* MFM capacitor at V = 0 (film: Pca21 Hf0.5Zr0.5O2 (001), both electrodes: Mo (110)), 8 cation planes, ordered alloy film, bcc Mo strained in-plane to the film, monodomain with abrupt interfaces, P from cubic fluorite, top electrode's first atomic layer swapped entirely for Ru, up-polarized (toward the top interface): RPBE on r2SCAN+rVV10 geometries (remark: not checked against measurements; an electrode reconstructed) shift of the top interface's electron barrier from the unmodified interface's 1.03 eV
* wurtzite Al0.67Sc0.33N(0001) thin-film capacitor with its top and bottom Pt(111) electrodes shorted together, 8 cation planes thick, ordered alloy (minority cations in zigzag chains), epitaxially strained fcc Pt, ideally abrupt interfaces, single polar domain, Mo as the top electrode's first atomic plane, P up, toward the top interface: r2SCAN+rVV10 (remark: not checked against measurements; an electrode reconstructed) shift of the top interface's electron barrier from the unmodified interface's -0.73 eV